Nd2CN2O2 (No. 164) by SevenNet-l3i5 (machine-learned potential) → volume 15.9 Å³/atom